Computed values

We ran HSE06 on the point defect Cd(Si) in zinc-blende SiGe (ordered alloy, total magnetic moment 2 μB for q = 0 and 1 μB for q = -1) (remark: the spin is unsure; from an extrapolated curve; such barriers missed their lab check, and real ones can be far lower) and found that its activation barrier for capture of an electron at charge 0, Marcus model is 1.38 eV, its classical barrier for hole capture at charge state -1 (configuration-coordinate diagram) is 0.21 eV and its Marcus barrier for hole capture in charge state -1 is 0.10 eV.

When the point defect B(i) in monoclinic hafnium dioxide (spin magnetic moments of 0 and 1 μB in charge states -1 and -2, respectively) is calculated with HSE06 (remark: one charge is never the lowest (negative U); the host also self-traps holes; from an extrapolated curve; such barriers missed their lab check, and real ones can be far lower), the Marcus barrier for hole capture in charge state -2 is 2.33 eV.

We ran r2SCAN on interstitial As in diamond cubic Si in Fd-3m (net spin 1 μB at charge 0 and 0 μB at charge -1) (remark: other motions may carry the capture; one vibration describes it poorly; such barriers missed their lab check, and real ones can be far lower) and found that its activation barrier for capture of an electron at charge 0, Marcus model is 0.05 eV and its Marcus barrier for hole capture in charge state -1 is 0.42 eV.

We ran HSE06 on the point defect Ru(Al) in wurtzite aluminium nitride (spin magnetic moments of 1 and 0 μB in charge states +2 and +1, respectively) (remark: such barriers missed their lab check, and real ones can be far lower) and found that its Marcus barrier for hole capture in charge state +1 is 0.02 eV.

When the point defect P(O) in indium gallium zinc oxide in P2/m (ordered cation arrangement, O site bonded to 3 In and 1 Zn at 2.12 Å on average, net magnetization 1 μB (q = +6), 0 μB (q = +5)) is calculated with HSE06 (remark: it has rearranged away from the named sites; one charge is never the lowest (negative U); an unsure charge correction; such barriers missed their lab check, and real ones can be far lower), the activation barrier for capture of an electron at charge +6, Marcus model is 0.72 eV, the classical barrier for hole capture at charge state +5 (configuration-coordinate diagram) is 0.12 eV and the Marcus barrier for hole capture in charge state +5 is 0.11 eV.

We ran DD-r2SCAN on the point defect Ag(Si) in β-trisilicon tetranitride in P63/m (spin magnetic moments of 2 and 1 μB in charge states -1 and -2, respectively) (remark: such barriers missed their lab check, and real ones can be far lower) and found that its Marcus barrier for hole capture in charge state -2 is 1.29 eV.

When the point defect Mn(Ga) in alpha-gallium mononitride (spin magnetic moments of 2 and 3 μB in charge states +2 and +1, respectively) is calculated with DD-r2SCAN (remark: such barriers missed their lab check, and real ones can be far lower), the activation barrier for capture of an electron at charge +2, Marcus model is 2.11 eV, the classical barrier for hole capture at charge state +1 (configuration-coordinate diagram) is 0.00 eV and the Marcus barrier for hole capture in charge state +1 is 0.00 eV.

When the point defect Ru(Zr) in m-zirconium oxide (total magnetization (μB): 1 for q = -3, 0 for q = -4, metastable minimum for q = -3) is calculated with r2SCAN (remark: one charge is never the lowest (negative U); a lower electronic state was found; the carrier changes its orbital on the way; one vibration describes it poorly; the host also self-traps holes; such barriers missed their lab check, and real ones can be far lower), the Marcus barrier for hole capture in charge state -4 is 0.96 eV.

We ran HSE06 on the B(Si)-V(C) complex in 4H-carborundum (at the hexagonal C site and the quasi-cubic Si site, total magnetic moment 0 μB (charge +1) and 1 μB (charge 0), metastable state of charge +1) (remark: such barriers missed their lab check, and real ones can be far lower) and found that its activation barrier for capture of an electron at charge +1, Marcus model is 0.17 eV, its classical barrier for hole capture at charge state 0 (configuration-coordinate diagram) is 1.79 eV and its Marcus barrier for hole capture in charge state 0 is 1.42 eV.

We ran HSE06 on the point defect P(O) in alpha-quartz silicon(IV) oxide in P3221 (spin magnetic moments of 0 and 1 μB in charge states +5 and +4, respectively) (remark: it has rearranged away from the named sites; an unsure charge correction; one vibration describes it poorly; such barriers missed their lab check, and real ones can be far lower) and found that its activation barrier for capture of an electron at charge +5, Marcus model is 1.81 eV, its classical barrier for hole capture at charge state +4 (configuration-coordinate diagram) is 0.06 eV and its Marcus barrier for hole capture in charge state +4 is 0.11 eV.

When the point defect N(i) in beta-gallia (total magnetization (μB): 0 for q = +3, 1 for q = +2, metastable minimum for q = +3) is calculated with r2SCAN (remark: the same atoms are lower as another defect; such barriers missed their lab check, and real ones can be far lower), the activation barrier for capture of an electron at charge +3, Marcus model is 0.31 eV.

When the point defect V(Mo) in molybdenite (molybdenum(IV) sulfide) in P63/mmc (spin magnetic moments of 0 and 1 μB in charge states 0 and -1, respectively) is calculated with DD-r2SCAN (remark: the spin is unsure; may be a broken-symmetry spin state; such barriers missed their lab check, and real ones can be far lower), the Marcus barrier for hole capture in charge state -1 is 0.30 eV.

When the point defect Ru(i) in α-aluminium oxide in R-3c (total magnetization (μB): 1 for q = +3, 0 for q = +2, metastable minimum for q = +2) is calculated with HSE06 (remark: such barriers missed their lab check, and real ones can be far lower), the Marcus barrier for hole capture in charge state +2 is 0.37 eV.

We ran HISS on N on Ge's site next to a vacancy of Ge in diamond-cubic Ge in Fd-3m (net spin 0 μB at charge -1 and 1 μB at charge -2) (remark: the spin is unsure; other motions may carry the capture; such barriers missed their lab check, and real ones can be far lower) and found that its Marcus barrier for hole capture in charge state -2 is 0.42 eV.